compound  system  theory  remark  result
clean (-111) face of ZrO2 in the monoclinic phase  Si atom (bonded to 4 F, and to O of the surface) of intact adsorbed SiF4, at a coverage of 0.75/nm²  PBEsol ΔSCF on r²SCAN+rVV10 geometries  not checked against measurements; at best metastable, as a reacted form is lower  core-level Si 2p3/2 binding-energy shift (relative to Si bonded to 4 F in gaseous SiF4) -3.21 eV
bare TiN (100) substrate  Si atom (in C4H13N2Si; bonded to H and 2 N, and to Ti of the surface) of the adsorbed product of the step SiH(NMe2)3 → SiH(NMe2)2* + NMe2*, at a coverage of 0.86/nm²  PBEsol ΔSCF on r²SCAN+rVV10 geometries  not checked against measurements; the program warned about the relaxation's electronic state; the product may have lower forms; the hole is probably overscreened in this small cell  core-level Si 2p3/2 binding-energy shift (relative to Si bonded to H and 3 N in gaseous SiH(NMe2)3, after adding the adsorbate-free surface's work function) -2.96 eV
Ru(0001) with a quarter monolayer of atomic oxygen adsorbed at hcp hollows in a (2×2) arrangement  Si atom (bonded to 2 F, and to O and Ru of the surface) of intact adsorbed SiF2, at a coverage of 0.99/nm²  r²SCAN ΔSCF on r²SCAN+rVV10 geometries  not checked against measurements; a bond of the surface opens  core-level Si 2p3/2 binding-energy shift (relative to Si bonded to 2 F in gaseous SiF2, after adding the adsorbate-free surface's work function) -4.06 eV; initial-state part of the Si 2p3/2 shift (relative to Si bonded to 2 F in gaseous SiF2, after adding the adsorbate-free surface's work function) -0.17 eV; final-state (screening) part of the Si 2p3/2 shift (relative to Si bonded to 2 F in gaseous SiF2, after adding the adsorbate-free surface's work function) -3.89 eV
bare β-Ga2O3(010)  Si atom (in SiH2; bonded to 2 H, and to 2 O of the surface) of reacted SiH2Cl2 (split into SiH2 (on O) and 2 × Cl (on Ga)), coverage 0.73 per nm²  PBEsol ΔSCF on r²SCAN+rVV10 geometries  not checked against measurements; the surface is metastable, as it has a lower form; other products may be lower  core-level Si 2p3/2 binding-energy shift (relative to Si bonded to 2 H and 2 Cl in gaseous SiH2Cl2) -0.97 eV
bare Cu2O(111)  Si atom (in H8NSi3; bonded to 3 H and N) of reacted trisilylamine (split into H8NSi3 (on Cu and O) and H (on Cu)), coverage 0.81 per nm²  r²SCAN ΔSCF on r²SCAN+rVV10 geometries  not checked against measurements; another termination may be more stable; the surface is metastable, as it has a lower form; other products may be lower  core-level Si 2p3/2 binding-energy shift (relative to Si bonded to 3 H and N in gaseous SiH3(NSi2H6)) -0.78 eV; initial-state part of the Si 2p3/2 shift (relative to Si bonded to 3 H and N in gaseous SiH3(NSi2H6)) 1.22 eV; final-state (screening) part of the Si 2p3/2 shift (relative to Si bonded to 3 H and N in gaseous SiH3(NSi2H6)) -2.00 eV
gaseous trimethylsilane (SiHMe3)  Si atom (bonded to H and 3 C), free molecule  all-electron r²SCAN ΔSCF on r²SCAN+rVV10 geometries  -  core-level Si 2p3/2 binding-energy shift (relative to Si bonded to 4 H in gaseous SiH4) -1.18 eV
bare MgO (100) substrate  Si atom (bonded to 4 O, and to O of the surface) of intact adsorbed Si(OEt)4, at a coverage of 0.71/nm²  PBEsol ΔSCF on r²SCAN+rVV10 geometries  not checked against measurements  core-level Si 2p3/2 binding-energy shift (relative to Si bonded to 4 O in gaseous Si(OEt)4) -0.45 eV
uncovered (111) face of iridium  Si atom (in a molecule with no bond to the surface; bonded to 3 Cl and Si; one of 2 alike) of intact adsorbed Si2Cl6, at a coverage of 0.98/nm²  r²SCAN ΔSCF on r²SCAN+rVV10 geometries  not checked against measurements; at best metastable, as a reacted form is lower; a charge-transfer final state, so the main line may lie higher  core-level Si 2p3/2 binding-energy shift (relative to Si bonded to 3 Cl and Si in gaseous Si2Cl6, after adding the adsorbate-free surface's work function) -0.95 eV; final-state (screening) part of the Si 2p3/2 shift (relative to Si bonded to 3 Cl and Si in gaseous Si2Cl6, after adding the adsorbate-free surface's work function) -1.52 eV
bare Si0.5Ge0.5(100), with buckled dimers (p(2×2))  Si atom (in ClH2Si; bonded to 2 H and Cl, and to Ge of the surface) of reacted SiH2Cl2 (split into ClH2Si (on Ge) and Cl (on Si)), coverage 0.82 per nm²  HSE06 ΔSCF on r²SCAN+rVV10 geometries  not checked against measurements; one random arrangement of the alloy; other products may be lower  core-level Si 2p3/2 binding-energy shift (relative to Si bonded to 2 H and 2 Cl in gaseous SiH2Cl2) -2.92 eV
α-cristobalite SiO2(101) surface with 4.9 single silanol groups per nm²  Si atom (in C5H14OSbSeSi; bonded to 3 C and Se) of the adsorbed product of the step O-Sb(OEt)2* + Se(SiMe3)2 → O-Sb(OEt)(Se(SiMe3))* + SiMe3(OEt) (earlier: Sb(OEt)3 binds at O-H and loses OEt as EtOH), at a coverage of 0.61/nm²  r²SCAN ΔSCF on r²SCAN+rVV10 geometries  not checked against measurements; the product may have lower forms; less sure, as electrons probably drifted into a level that the hole pulls down  core-level Si 2p3/2 binding-energy shift (relative to Si bonded to 3 C and Se in gaseous Se(SiMe3)2) 0.02 eV; final-state (screening) part of the Si 2p3/2 shift (relative to Si bonded to 3 C and Se in gaseous Se(SiMe3)2) -0.53 eV
hydroxylated anatase TiO2 (001) facet with 4.7 singly coordinated OH groups per nm²  Si atom (bonded to 3 H and N, and to O of the surface) of intact adsorbed trisilylamine, at a coverage of 0.78/nm²  PBEsol ΔSCF on r²SCAN+rVV10 geometries  not checked against measurements; the real surface's full reconstruction is left out  core-level Si 2p3/2 binding-energy shift (relative to Si bonded to 3 H and N in gaseous SiH3(NSi2H6)) -0.68 eV
GaN(0001) with 75% OH and 25% H2O on the top-layer Ga sites  Si atom (in C5H16NSi, which has no bond to the surface; bonded to 3 C and N) of reacted SiMe3(NMe2) (turned into C5H16NSi (with H from the slab, with no bond to the surface)), at a coverage of 0.95/nm²  HSE06 ΔSCF on r²SCAN+rVV10 geometries  not checked against measurements; the slab has an unscreened polarization field; the surface is metastable, as it has a lower form; other products may be lower  core-level Si 2p3/2 binding-energy shift (relative to Si bonded to N and 3 C in gaseous SiMe3(NMe2)) 1.20 eV